Calculated properties

[SevenNet-l3i5 (machine-learned potential)] Fe2Ni3Au [P4/mmm, no. 123]: elastic constant C44 = 95.00 GPa, Poisson's ratio (Hill average) = 0.380, longitudinal speed of sound in a polycrystal = 4.923 km/s, transverse speed of sound in a polycrystal = 2.164 km/s, elastic Debye temperature = 312.1 K
[BEEF-vdW] BaPb2N2 [P-3m1, no. 164] (remark: without LO-TO splitting): top optical phonon = 431 cm-1
[MACE-MPA-0 (machine-learned potential)] MgLaPd2Ga [I-4m2, no. 119]: bulk modulus = 68 GPa
[r²SCAN+rVV10] Ag2CuSbTe4 [I-42m, no. 121], -1% uniaxial deformation along [100]: computed band gap = 0.0 eV
[optB88-vdW] BaCaIr2Ge6 [Amm2, no. 38]: density of states within about 0.2 eV of the Fermi level = 0.374 states/eV per atom
[PBEsol] In3P2N [P3m1, no. 156] (remark: without LO-TO splitting): top optical phonon = 491 cm-1
[GAM] LiIn2SbS2 [I-4m2, no. 119]: volume = 28 Å³/atom
[HISS] PNO2F6 [C2/m, no. 12]: computed smallest direct gap = 6.913 eV
[Hartree-Fock] InAl4P5 [R3m, no. 160], P = 4.5 GPa: lowest optical phonon at the zone centre (negative if imaginary) = 63.93 cm⁻¹
[SOGGA] SrAgGe3 [I4mm, no. 107] (remark: without LO-TO splitting): top optical phonon = 215 cm-1
[PET-MAD-S 1.6 (machine-learned potential)] Fr2AgGaF6 [Fm-3m, no. 225], (111) biaxial strain, ε = -0.75%: lowest optical phonon at the zone centre (negative if imaginary) = 64.51 cm⁻¹
[PBEsol] Cu6BSn2 [Fm-3m]: energy of formation = 0.2 eV/atom